Computed values

Compound & Space group & System & Theory & Remark & Substitution energy [eV] \\
\hline
CaPdSn & P31m & point defect Cu$_{Pd}$ (next to 6 Ca and 3 Sn), 1-in-9 replacement & SOGGA & doubtful: it includes the strain energy of another functional's geometry & 1.2 \\
Sc$_{3}$AlO$_{6}$ & C2/m & point defect Ti$_{Sc}$ (5-fold site), 1-in-12 replacement & HSE06 & - & 1.6 \\
MoPt$_{2}$ & Cmcm & point defect Pb$_{Mo}$, 1-in-12 replacement & LDA & doubtful: it includes the strain energy of another functional's geometry & 2.4 \\
Zr$_{4}$CuP & P4/mcc & point defect C$_{P}$, 1-in-4 replacement & HSE06 & - & 3.3 \\
In$_{3}$GaTeSe$_{3}$ & Cm & point defect Bi$_{Te}$ (next to 3 In), 1-in-6 replacement & SOGGA11 & doubtful: it includes the strain energy of another functional's geometry & 1.2 \\
Mo3VS4Se4 & Imm2 & W substituting for Mo (next to 4 S and 2 Se), 1 in 6 & HSE06 & doubtful: it includes the strain energy of another functional's geometry & 0.2 \\
Ca$_{3}$Au$_{2}$Zn$_{2}$Sb$_{4}$ & P-3m1 & point defect Mg$_{Ca}$ (12-fold site), 1-in-9 replacement & HSE06 & doubtful: it includes the strain energy of another functional's geometry & 2.3 \\
Ca2GeS4 & Ama2 & Al substituting for Ge, 1 in 4 & PET-OMat-S+D3(BJ) (machine-learned potential) & - & -0.6 \\
La$_{2}$Zn$_{2}$AsSbO$_{2}$ & P4mm & point defect Al$_{Zn}$, 1-in-8 replacement & optB88-vdW & doubtful: it includes the strain energy of another functional's geometry & 0.3 \\
Au3Sb2 & P21/c & Ga substituting for Au (6-fold site), 1 in 18 & PBEsol & - & -0.3 \\
Mg$_{2}$Ge$_{3}$O$_{8}$ & P6$_{3}$mc & point defect Zn$_{Mg}$ (4-fold site), 1-in-4 replacement & r2SCAN+D3(BJ)-ATM & - & 2.6 \\
K$_{2}$HfTeO$_{6}$ & Fm-3m & point defect Ta$_{Hf}$, 1-in-4 replacement & HSE06 & doubtful: it includes the strain energy of another functional's geometry & 3.5 \\